Simulation summary

Task: estimate the r2SCAN+rVV10 result for monoclinic LaY5Te6 [C2/m].
Answer: electrons per atom (filled shells, La 5d) 2.4, electrons per atom (filled shells, La 4f) 0.2, band centre from the Fermi level (filled shells, La 4f) -2.01 eV, electrons per atom (filled shells, Y 4d) 2.2, electrons per atom (filled shells, Te 5s) 1.6 and band centre from the Fermi level (filled shells, Te 5s) -12.87 eV